Simulation summary

When Bi substituting for Se (next to 4 Cu) in Cu4TeSe5 [Pmmn] (1 in 20) is calculated with GGA-PBEsol, the energy of substitution is 1.00 eV. When Pd replacing In in alpha′-Ag3In [Pm-3m, no. 221] (1 in 8) is calculated with PBEsol+SOC (remark: doubtful), the energy of substitution is -0.12 eV.